r2SCAN run on rhombohedral K2SrSnBr6 [No. 146], Sb_Sn, 1 in 4 finished: cell parameter a = 8.097 Å, c = 19.92 Å, ⟨d⟩ from the doped site to its 6 NNs = 3.098 Å, change in average atomic volume = -0.693 %
r²SCAN+SOC run on monoclinic Cu2CdGeSTe3 [No. 8], P_Te (site 1 of 2), 1 in 12 (remark: doubtful: it includes the strain energy of another functional's geometry) finished: substitutional energy = 0.6 eV
BLYP run on Ti3AlC [Pm-3m], Ta substituting for Ti, 1 in 24 finished: DOS near EF (about ±0.4 eV) = 0.741 states/eV per atom
LDA run on orthorhombic Ba4Au3Zn [No. 25], In_Zn, 1 in 4 (remark: doubtful: it includes the strain energy of another functional's geometry) finished: substitutional energy = -0.6 eV